Calculated properties

DFT (r2SCAN) run on Ag1 In8 Pt6 (space group No. 148) finished: average atomic basin volume of platinum from Bader analysis = 23.0 Å3, average atomic basin volume of silver from Bader analysis = 17.8 Å3, average atomic basin volume of indium from Bader analysis = 18.0 Å3
DFT (r2SCAN) run on Mn12 P7 Zr2 (space group No. 174) finished: average atomic basin volume of zirconium from Bader analysis = 13.5 Å3, average atomic basin volume of manganese from Bader analysis = 10.8 Å3, average atomic basin volume of phosphorus from Bader analysis = 16.9 Å3